Computed values

Q: What does B3LYP-D4/C-PCM with no outer waters give for [Bi(NO3)(H2O)7]²⁺ dissolved in water (square antiprismatic, singlet, ligand bound by 1 O; ligand, in any protonation state: nitrate)?
A: The bond length from Bi to the ligand's O is 2.589 Å, the shortest bond length from Bi to water is 2.497 Å and the longest bond length from Bi to water is 2.534 Å.

Task: estimate the B3LYP-D4/C-PCM with no outer waters result for the aqueous [Bi(HO2)(OH)(H2O)3]⁺ ion (roughly square pyramidal, singlet, ligand bound by 1 O, protonated at O; ligand, in any protonation state: peroxide).
Answer: bond length from Bi to the ligand's O 2.206 Å, bond length from Bi to hydroxide 2.118 Å, shortest bond length from Bi to water 2.469 Å and longest bond length from Bi to water 2.655 Å